Within r2SCAN+rVV10, the reaction N-H* + RuCp2 → N-Ru(C5H5)* + CpH (first ligand exchange) on β-Si3N4(0001) with 6.0 NH2 and 6.0 NH per nm² (1.50 nm² cell) (remark: this method missed its lab check on barriers; the path ends above the lowest product, and the step's own rise may be far lower) is found to have an E_a,overall incl. desorption (largest energy increase from any state to a later one) of 3.30 eV.
Within PBEsol (partly with r2SCAN force constants) + T-matrix and Boltzmann transport, chlorine incorporated on the phosphorus sublattice in zincblende InP (neutral charge state, relaxed off-site Cl, interstitial-vacancy-like configuration) (remark: the same calculation in r2SCAN missed its lab check; rough, as an atom is too loosely held to be harmonic) is found to have a phonon thermal conductivity at room temperature and a defect density of 1 × 10¹⁷ cm⁻³ of 50.1 W/m·K, a phonon heat conductivity for 1 × 10¹⁸ defects per cubic centimetre at room temperature of 44.0 W/m·K, a lattice thermal conductivity at room temperature for a defect concentration of 1 × 10¹⁹ cm⁻³ of 27.7 W/m·K and a lattice thermal conductivity (LTC) with 1 × 10^20 defects/cm^3 at room temperature of 11.7 W/m·K.
a N2_i molecule in a-In-Ga-Zn-O at an In:Ga:Zn atomic ratio of 3:2:1 (averaged over sites lining the voids) was studied in HSE06 + transition-state theory with r2SCAN prefactors (remark: a learned potential made the glass; not checked against measurements; a lower hop is often missed; one hop doesn't show how mobile it is), where its log₁₀(k/s⁻¹) of the lowest-barrier N2 migration hop at 100 °C, q = 0 equals -9.5, its log₁₀(k/s⁻¹) of the lowest-barrier N2 migration hop at 250 °C, q = 0 equals -3.3 and its log₁₀(k/s⁻¹) of the lowest-barrier N2 migration hop at 400 °C, q = 0 equals 0.1.
A defect pair of gallium incorporated on the aluminum sublattice and hafnium incorporated on the aluminum sublattice in θ-Al2O3 (ground-state configuration in each charge state) was studied in HSE06 (remark: not checked against measurements), where its P_min (q = -1, E_F at VBM), lowest principal value of the elastic dipole tensor P_ij (P > 0 for expansion) equals 10.9 eV, its intermediate principal value of the force dipole tensor (elastic dipole, positive for dilation of the crystal) in the -1 charge state, E_F at the valence band top equals 14.7 eV and its highest principal component of the elastic dipole tensor, P_max (charge state -1, Fermi level at the valence band maximum, positive for expansion of the host) equals 28.7 eV.
Within harmonic transition-state theory on r2SCAN+rVV10//rev-vdW-DF2, H2* → 2 H* on Si-terminated tetragonal WSi2(112) with 9.6 N atoms per nm² preadsorbed (surface cell area 1.24 nm²) (remark: the same calculation in rev-vdW-DF2 missed its lab check on clean surfaces' barriers; the layer has a lower arrangement that the search missed; the surface itself rearranges; counts from the reactant's rearranged layer; the top may be too high, as its layer is in a higher form than the reactant's; may include a further rebuilding of the surface) is found to have a common logarithm of the reaction probability per surface collision from the gas phase at 300 °C, layer blocking not included of -11.5.
Within RPBE//r2SCAN+rVV10, the etch step (*Si)2SiCl2 → the surface without it + SiCl2(g) (SiCl2 leaving; once the site has reacted with 1 HCl) on Si(111) with every top Si atom bearing a single Cl (1.15 nm² surface cell) (remark: r2SCAN+rVV10 missed its lab check on barriers; includes the strain of a crowded layer) is found to have an E_TS − E_products(ads) of 0.94 eV.
Barium incorporated on the zirconium sublattice in ordered Hf0.5Zr0.5O2 (P-1, triclinic) (atomically ordered alloy) was studied in r2SCAN with HSE06 band edges + a polaron self-interaction correction (remark: a charge may not be stable), where its ZPL energy for electron capture by the -1 charge state equals 3.64 eV, its reorganization energy for electron capture by the q = -1 defect equals 1.34 eV, its mean energy of the phonons coupled to electron capture by a center of charge -1 equals 67 meV, its classical nonradiative multiphonon (NMP) barrier for electron capture in charge state -1 equals 0.99 eV and its PL band width W(300 K) for electron capture by the -1 state equals 0.76 eV.
Within DD-PBE0 on HSE06 geometries, a defect pair of boron at a substitutional site and beryllium at a substitutional site in diamond (C) (charge 0, spin 1/2, about Cs symmetry, nucleus: Be with 3 C at 1.60 to 1.68 Å and 1 B at 2.03 Å, part of the defect, 1.68 Å from the atom with the most spin) (remark: probably depends on the cell's size) is found to have an isotropic part of the beryllium-9 hyperfine coupling tensor of 2.39 MHz, a ⁹Be anisotropic hyperfine parameter b (A∥ = a + 2b) of -3.28 MHz, a ⁹Be quadrupole coupling constant of 2.84 MHz and a site spin magnetisation (Voronoi-cell integration) of 0.084 electrons.
W migration by the interstitial mechanism in HfC (Fm-3m) was studied in HSE06 on r2SCAN geometries (remark: not checked against measurements; a hybrid on so coarse a k-mesh is unreliable in a metal), where its activation energy for migration in three dimensions equals 1.75 eV.
Within harmonic transition-state theory on rev-vdW-DF2, the dissociation of adsorbed (CH3)2NNH2 to adsorbed CH3N(CH2)NH2 and H on Mo(110) with 2.3 preadsorbed acetylacetonate ligands per nm² (1.75 nm² cell, acac: acetylacetonate) (remark: this method missed its lab check on clean surfaces' barriers; the layer has a lower arrangement that the search missed; may be too fast, as any rise to the separated fragments isn't counted) is found to have a log₁₀ of the forward rate constant k_f (s⁻¹) at 200 °C of 9.2, a log₁₀ of the forward rate constant k_f (s⁻¹) at 300 °C of 9.9 and a log₁₀ of the forward rate constant k_f (s⁻¹) at 400 °C of 10.3.
Within HSE06 on r2SCAN geometries, an H atom (neighbours Ga at 1.63 Å (which has 2 O), Zn at 2.20 Å (4 O); nearest O at 2.55 and 2.65 Å) at an O vacancy with one H 2.9 Å away (charge -1; as H on metal; the missing O was bonded to 3 Ga; the metals nearest to the vacant site are Ga at 1.5 Å, Ga at 1.6 Å, Ga at 2.1 Å, Ga at 3.1 Å and Ga at 3.5 Å) in amorphous gallium-zinc oxide (5:1 Ga:Zn) (remark: such values missed their lab check, which had only other elements; a learned potential made the glass; metals trap two of the electrons) is found to have a quadrupolar coupling C_Q(²H) of 0.062 MHz and an EFG asymmetry parameter η of 0.06.
Within RPBE//rev-vdW-DF2, Mo(N(CH3)2)4(g) + 4Si2Cl6(g) = MoSi2(s) + 6SiCl4(g) + 4CH3NCH2(g) + 2H2(g) (remark: this method missed its lab check, putting depositions too far uphill) is found to have a ΔE_elec of reaction of 0.49 eV, a free energy of reaction, ΔG_r, at 200 °C and a partial pressure of 1 bar for each gas of -4.71 eV, a free energy of reaction, ΔG_r, at 300 °C and a partial pressure of 1 bar for each gas of -5.62 eV and a free energy of reaction, ΔG_r, at 400 °C and a partial pressure of 1 bar for each gas of -6.53 eV.
Within HSE06//r2SCAN+rVV10, the removal of one surface atom as GaF3(g) on (0001)-oriented GaN with NH2 (θ = 0.75) and NH3 (θ = 0.25) preadsorbed on separate top Ga atoms, plus HF adsorbed at an areal density of 7.6 × 10¹⁴ cm⁻² (1.05 nm² surface cell) (remark: not checked against measurements; an upper bound; the polar slab has an unscreened field) is found to have an energy required for removal at the least strongly held site found, any ligands being taken from the surface of 6.74 eV.
Within rev-vdW-DF2, H2 adsorbed on Al-terminated Al3Ti(110) precovered with 8.6 I per nm² (1.4 nm² cell) (remark: the surface itself rearranges; the layer rearranges into a lower form than its reference; the layer has a lower arrangement that the search missed; the search may have missed a lower arrangement of the layer; may include a further rebuilding of the surface) is found to have a length of the H–H bond in the adsorbed state of 0.75 angstrom.
The recoil ejection of SiCl3 from the surface of α-quartz SiO2(0001) with 9.7 geminal silanols per nm², then OH replaced by Cl at 9.7 per nm² (SiCl3 recoiling as a unit along the outward normal, bound to the surface by 1 Si–O bond, its Si initially 1.94 Å below the uppermost atom, 1.44 nm² supercell at 0 K) was studied in r2SCAN molecular dynamics (remark: not checked against measurements; it probably has to squeeze past another atom; the threshold for a recoil of one of its atoms alone could be quite different), where its recoil ejection threshold equals 15.2 eV and its recoil threshold energy normalised by the frozen-atom removal energy equals 2.83.
Within ωB97M-V/SMD//B3LYP-D4 with 12 explicit outer waters and a learned potential's vibrations, the aqueous conversion of [Pb(C6H4O2)(OH)]⁻ (trigonal pyramidal, singlet, ligand bound by 2 phenolic O) to [Pb(C6H4O2)(OH)(H2O)]⁻ (seesaw, singlet, ligand bound by 2 phenolic O) (balanced by liquid water; ligand, in any protonation state: catecholate) (remark: not checked against measurements; unsure by about 10 kJ/mol) is found to have a standard Gibbs energy change (ΔG°, 25 °C) of 28.0 kJ/mol.
The recoil ejection of HfCl2 from the surface of amorphous HfO2 with 6.7 OH per nm², then modified (added HCl: 5.0 per nm²) (7.127 eV recoil of HfCl2 as a whole along the outward surface normal, 4 Hf-O and 1 Hf-Cl bonds to the surface, Hf 1.85 Å below the highest atom, 1.19 nm² cell, 0 K, single trajectory, departing fragment = kicked atoms plus any ligands still attached, minus any atoms that broke away) was studied in r2SCAN molecular dynamics (remark: may be off, as the trajectory didn't conserve energy well; a learned potential made the glass), where its drag-back force on the escaping fragment at 23.8 fs equals 5.26 eV/Å, its drag-back force on the escaping fragment at 52.3 fs equals 4.37 eV/Å, its drag-back force on the escaping fragment at 94.3 fs equals 2.41 eV/Å, its drag-back force on the escaping fragment at 158.8 fs equals -0.03 eV/Å, its drag-back force on the escaping fragment at 229.3 fs equals 0.85 eV/Å and its drag-back force on the escaping fragment at 307.3 fs equals 0.20 eV/Å.
A defect pair of aluminum incorporated on the germanium sublattice and silicon incorporated on the germanium sublattice in alpha-quartz GeO2 (charge +1, spin 1, about C1 symmetry, nucleus: Ge with 4 O at 1.71 to 1.86 Å, 1.86 Å from the atom with the most spin) was studied in HSE06 (remark: the isotropic part lacks core polarization), where its ⁷³Ge Fermi contact hyperfine interaction equals 5.86 MHz and its ⁷³Ge anisotropic hf coupling A_aniso (A∥ = A_iso + 2A_aniso) equals 0.18 MHz.
Within r2SCAN+rVV10//rev-vdW-DF2, adsorbed AlH(CH3)2 on the mixed Al/Ni-terminated (110) surface of NiAl with an ethylcyclopentadienyl (EtCp) precoverage of 3.0 per nm² (surface cell area 1.64 nm²) (remark: the same calculation in rev-vdW-DF2 missed its lab check on clean surfaces; the clean surface's cell may differ in width) is found to have a ΔΔE_ads vs. clean surface (positive = weaker binding) of 0.51 eV.
An O atom (bonded to 2 In and 2 Zn; 1.89 Å from the defect) at an O vacancy (charge +2; the missing O was bonded to 1 In, 1 Ga and 2 Zn; nearest metals Zn at 1.9 Å, Ga at 2.0 Å, Zn at 2.4 Å, In at 2.5 Å and Ga at 3.2 Å) in amorphous InGaZnO4 was studied in r²SCAN (remark: such values missed their lab check; a learned potential made the glass), where its ¹⁷O quadrupole coupling constant (C_Q) equals -2.72 MHz and its EFG asymmetry parameter η equals 0.85.
rock salt GaN with Be on 12.5% of the cation sites and Sn on 12.5% of the cation sites (stress-free, one quasi-random Ga36Be6Sn6N48 cell) was studied in PBEsol (remark: the same calculation in r2SCAN+rVV10 missed its lab check), where its energy referenced to the wurtzite polymorph equals 726.6 meV per formula unit.
Within r2SCAN+rVV10, a single Cu adatom on Cu(110) under 3% of biaxial compression (remark: not checked against measurements) is found to have an exchange-mechanism migration barrier of the adatom at the surface of 0.248 eV.
A defect pair of chlorine incorporated on the oxygen sublattice and the oxygen vacancy in monoclinic ZrO2 (P2_1/c, monoclinic) (charge +2, spin 1/2, on the O site with 3 Zr at a mean 2.09 Å and the O site with 3 Zr at a mean 2.09 Å, about C1 symmetry, nucleus: Zr with 5 O at 2.02 to 2.14 Å and 1 Cl at 2.43 Å, 3.61 Å from the atom with the most spin) was studied in DD-PBE0 on HSE06 geometries (remark: hardly checked against measurements for such a metal; the orbital term is left out, and may be large; the isotropic part lacks core polarization), where its ⁹¹Zr dipolar hyperfine term T (A∥ = a_iso + 2T) equals -6.68 MHz.
Within r²SCAN, an added hydrogen atom in amorphous Ta50C25N25 (in one cell, at the highest saddle of the easiest endless path, with nearby atoms Ta 1.76, Ta 1.80, Ta 1.81, N 1.97 Å away) (remark: a learned potential made the glass) is found to have an AIM charge of H of -0.51 e, an approximate partial atomic volume of hydrogen of 4.6 Å^3 and a maximum atomic displacement in the host (occurring for N) of 0.18 angstrom.